First-principles data

RPBE predicts that Al diffusion along the (11-23)[1-100] symmetric tilt grain boundary in hcp Ru (remark: the same calculation in r2SCAN missed its lab check) has a ΔE$_{seg}$ (reference: most stable solute site in bulk Ru, negative = segregation favored) of -0.75 eV.